{"compound": "monoclinic HfO2", "space_group": "P21/c", "system": "interstitial Ag, charge +3, atom: Hf with 7 O at 2.02 to 2.25 Å and 1 Ag at 2.63 Å, 2.6 Å from the defect", "method": "r2SCAN ΔSCF", "remark": "such values missed their lab check, which had only other elements; the frozen core may make Hf's shifts 10 to 20% too large", "ΔBE(Hf 4f) vs. defect-free bulk [eV]": 0.74, "initial-state component of the hafnium 4f XPS chemical shift, referenced to the defect-free host [eV]": 0.80, "screening contribution to the Hf 4f binding-energy shift with respect to the pristine crystal [eV]": -0.06}
{"compound": "m-phase HfO2(001) on an amorphous SiO2 layer", "system": "Hf atom (bonded to 7 O at 1.92 to 2.77 Å; 3.2 Å from the defect's centre; 0.6 Å into the monoclinic HfO2 from the interface) at interstitial H (charge -1; 1.2 Å into the monoclinic HfO2 from the interface) in a stack", "method": "PBEsol ΔSCF on HSE06 geometries", "remark": "atoms' shifts narrowly missed their lab check; one small model of the interface; the frozen core made Hf's shifts 21% too large in test molecules", "ΔEB(Hf 4f) relative to the average inside defect-free monoclinic HfO2 [eV]": -0.17, "initial-state Hf 4f binding-energy shift with respect to the mean peak position inside the monoclinic HfO2 without the defect [eV]": -0.32, "Hf 4f core-level shift due to final-state effects, taking as reference the mean line inside the defect-free monoclinic HfO2 layer [eV]": 0.15}